Task: estimate the HSE12 result for TiW2Al2 (P4/mbm).
Answer: calculated VBM–CBM gap 0.0 eV

Task: estimate the MACE-MPA-0 (machine-learned potential) result for Sc2AsSb (R-3m, #166).
Answer: θD from the mean sound velocity 339.3 K

Q: What does PET-MAD-S 1.6 (machine-learned potential) give for RhLi7 intermetallic (Fm-3m, #225) (sheared by +3.38% between the [001] and [110] axes)?
A: The E_strained − E_unstrained is 0.869 meV/atom and the shearing stress is 0.615 GPa.

Task: estimate the LDA result for BaPbBr (R-3m) (on the lattice of BaPbI).
Answer: calculated VBM–CBM gap 0.0 eV